DFT results

BaZn2Sb2 (P-3m1) by r2SCAN meta-GGA -> average volume per atom 29 Å3/atom
TaSbO4 (C2/c) by r2SCANh -> net magnetization 0.0 Bohr magnetons per atom
Sc3BO6 (Cmc21) by r2SCAN+rVV10 -> mass density 4.01 g cm⁻³, energy above the convex hull of competing phases 47 meV/atom, E_coh per atom 7.18 eV per atom
ZnNaSb (P4/nmm) by r2SCAN meta-GGA -> bulk modulus B0 34 GPa